First-principles data

Compound & Symmetry & Theory & Mean atomic volume [A^3/atom] \\
\hline
BaAg7F12 & Im-3, #204 & DFT (r2SCAN) & 15.4 \\